Q: What does DFT (r2SCAN) give for an O atom (neighbours Ga at 1.82 Å (which has 3 O), Zn at 1.89 Å (4 O), Zn at 1.94 Å (4 O); 2.87 Å from the defect) at interstitial H (charge -1; as H on metal; nearest metals Ga at 1.6 Å, Zn at 3.1 Å, Zn at 3.2 Å, Ga at 3.2 Å and Zn at 3.3 Å) in amorphous InGaZnO4 of low density (5.24 g/cm³) (remark: such values missed their lab check; a learned potential made the glass; usually not the lowest form at this charge)?
A: The quadrupole coupling C_Q of ¹⁷O is 4.32 MHz and the field-gradient asymmetry η is 0.25.

Q: What does LAK on r2SCAN geometries give for an O atom (bonded to 4 Zn; 3.46 Å from the defect) at interstitial H (charge -1; as H on metal; nearest metals Zn at 1.6 Å, Zn at 1.9 Å, In at 2.7 Å, Zn at 2.9 Å and Zn at 2.9 Å) in amorphous In-Zn-O with In:Zn = 1:3 (remark: such values missed their lab check; a learned potential made the glass; usually not the lowest form at this charge; includes a lasting rearrangement of the glass)?
A: The quadrupole coupling C_Q of ¹⁷O is -1.44 MHz.

Task: estimate the LAK on r2SCAN geometries result for an O atom (bonded to 3 In at 2.09 to 2.13 Å) in amorphous In2O3 (defect-free, quenched sample 2) (remark: such values missed their lab check; a learned potential made the glass).
Answer: quadrupole coupling C_Q of ¹⁷O 4.30 MHz

Q: What does DFT (r2SCAN) give for an O atom (bonded to 2 In, 1 Ga and 1 Zn; 3.80 Å from the defect) at interstitial H (charge -1; as a hydroxyl; nearest metals In at 2.6 Å, In at 2.6 Å, Ga at 2.7 Å, Zn at 2.8 Å and In at 3.1 Å) in amorphous In-Ga-Zn-O (In:Ga:Zn = 3:1:2) (remark: such values missed their lab check; a learned potential made the glass; it may ionize in a larger cell; metals trap two of the electrons, and in HSE06 such forms are almost never as stable as charge +1)?
A: The quadrupole coupling C_Q of ¹⁷O is 3.85 MHz and the field-gradient asymmetry η is 0.80.

Task: estimate the HSE06 on r2SCAN geometries result for an O atom (bonded to 3 Ga; 3.28 Å from the defect) at an O vacancy (charge +2; the missing O was bonded to 1 Ga and 2 Zn; nearest metals Ga at 1.8 Å, Zn at 2.1 Å, Zn at 2.2 Å, Ga at 3.2 Å and Zn at 3.5 Å) in amorphous Ga-Zn-O with Ga:Zn = 1:1 (remark: such values missed their lab check; a learned potential made the glass).
Answer: quadrupole coupling C_Q of ¹⁷O 4.42 MHz

Task: estimate the LAK on r2SCAN geometries result for an O atom (bonded to 3 Ga; 3.43 Å from the defect) at an O vacancy (charge 0; the missing O was bonded to 2 Ga; nearest metals Ga at 1.3 Å, Ga at 1.6 Å, Ga at 3.0 Å, Ga at 3.5 Å and Ga at 3.7 Å) in amorphous Ga2O3 (remark: such values missed their lab check; a learned potential made the glass; includes a lasting rearrangement of the glass; the sign means little, as η is near 1).
Answer: quadrupole coupling C_Q of ¹⁷O -4.29 MHz

Q: What does LAK on r2SCAN geometries give for an O atom (bonded to 2 In and 2 Ga; 3.08 Å from the defect) at an O vacancy (charge 0; the missing O was bonded to 2 In and 1 Ga; nearest metals Ga at 1.6 Å, In at 1.9 Å, In at 2.4 Å, Ga at 3.0 Å and Ga at 3.4 Å) in amorphous In-Ga-O with In:Ga = 1:2 (remark: such values missed their lab check; a learned potential made the glass)?
A: The quadrupole coupling C_Q of ¹⁷O is -1.97 MHz.

Task: estimate the HSE06 on r2SCAN geometries result for an O atom (bonded to 3 In and 1 Zn; 2.66 Å from the defect) at interstitial H (charge -1; as H on metal; nearest metals In at 2.0 Å, In at 2.0 Å, Zn at 2.8 Å, In at 2.9 Å and In at 3.8 Å) in amorphous In-Zn-O with In:Zn = 1:1 (remark: such values missed their lab check; a learned potential made the glass; usually not the lowest form at this charge).
Answer: quadrupole coupling C_Q of ¹⁷O -2.21 MHz

Task: estimate the DFT (r2SCAN) result for an O atom (bonded to 1 In and 2 Ga; 2.63 Å from the defect) at an O vacancy (charge 0; the missing O was bonded to 1 In and 2 Ga; nearest metals Ga at 1.5 Å, In at 1.9 Å, Ga at 2.4 Å, Ga at 2.7 Å and Ga at 3.5 Å) in amorphous In-Ga oxide (In:Ga = 3:1) (remark: such values missed their lab check; a learned potential made the glass).
Answer: quadrupole coupling C_Q of ¹⁷O 5.09 MHz and field-gradient asymmetry η 0.38

Q: What does DFT (r2SCAN) give for an O atom (bonded to 1 In and 2 Zn; to 2 In and 2 Zn without the defect; 2.96 Å from the defect) at an O vacancy (charge +2; the missing O was bonded to 1 In, 1 Ga and 1 Zn; nearest metals Zn at 2.4 Å, Ga at 2.7 Å, In at 2.8 Å, Zn at 3.2 Å and Zn at 3.3 Å) in amorphous In-Ga-Zn-O (In:Ga:Zn = 5:1:6) (remark: such values missed their lab check; a learned potential made the glass)?
A: The quadrupole coupling C_Q of ¹⁷O is 3.61 MHz and the field-gradient asymmetry η is 0.56.

Task: estimate the r2SCAN with semicore states result for an O atom (bonded to 4 In at 2.15 to 2.26 Å) in amorphous In-Ga-Zn oxide (In:Ga:Zn = 10:1:1) (defect-free, quenched sample 4) (remark: such values missed their lab check; a learned potential made the glass).
Answer: quadrupole coupling C_Q of ¹⁷O 2.14 MHz

Q: What does DFT (r2SCAN) give for an O atom (of a hydroxyl; neighbours Ga at 2.04 Å (which has 5 O), In at 2.28 Å (5 O), In at 2.34 Å (6 O); H at 0.979 Å; 0.98 Å from the defect) at interstitial H (charge +1; as a hydroxyl; nearest metals Ga at 2.5 Å, Zn at 2.6 Å, In at 2.7 Å, In at 2.9 Å and In at 3.1 Å) in amorphous In-Ga-Zn-O (In:Ga:Zn = 3:1:1) (remark: such values missed their lab check; a learned potential made the glass)?
A: The quadrupole coupling C_Q of ¹⁷O is -5.66 MHz and the field-gradient asymmetry η is 0.63.

Q: What does LAK on r2SCAN geometries give for an O atom (bonded to 1 In, 1 Ga and 2 Zn; 3.66 Å from the defect) at interstitial H (charge -1; as H on metal; nearest metals Ga at 1.6 Å, Ga at 2.1 Å, Zn at 2.9 Å, Ga at 3.2 Å and Ga at 3.2 Å) in amorphous In-Ga-Zn-O (In:Ga:Zn = 2:1:2) (remark: such values missed their lab check; a learned potential made the glass; usually not the lowest form at this charge)?
A: The quadrupole coupling C_Q of ¹⁷O is 3.77 MHz.

Q: What does r2SCAN with semicore states give for an O atom (bonded to 1 In and 3 Zn at 1.89 to 2.23 Å) in amorphous In-Ga-Zn-O (In:Ga:Zn = 2:1:3) (sample 1, generated by quenching, no defect introduced) (remark: such values missed their lab check; a learned potential made the glass)?
A: The quadrupole coupling C_Q of ¹⁷O is -2.69 MHz.

Q: What does DFT (r2SCAN) give for an O atom (neighbours In at 2.07 Å (which has 5 O), In at 2.12 Å (6 O), In at 2.23 Å (5 O), In at 2.28 Å (5 O); 2.43 Å from the defect) at an O vacancy (charge +2; the missing O was bonded to 3 In; nearest metals In at 2.1 Å, In at 2.4 Å, In at 2.5 Å, Ga at 3.1 Å and Zn at 3.5 Å) in amorphous In-Ga-Zn-O (In:Ga:Zn = 5:1:3) (remark: such values missed their lab check; a learned potential made the glass; the sign means little, as η is near 1)?
A: The quadrupole coupling C_Q of ¹⁷O is 1.64 MHz and the field-gradient asymmetry η is 0.85.

Task: estimate the LAK on r2SCAN geometries result for an O atom (neighbours Ga at 1.82 Å (which has 4 O), Ga at 2.02 Å (4 O), In at 2.12 Å (5 O); 2.57 Å from the defect) at interstitial H (charge -1; as H on metal; nearest metals Ga at 1.6 Å, Ga at 2.4 Å, Ga at 2.7 Å, Ga at 2.8 Å and Zn at 3.4 Å) in amorphous In-Ga-Zn-O (In:Ga:Zn = 1:2:1) (remark: such values missed their lab check; a learned potential made the glass; usually not the lowest form at this charge).
Answer: quadrupole coupling C_Q of ¹⁷O 3.92 MHz and field-gradient asymmetry η 0.34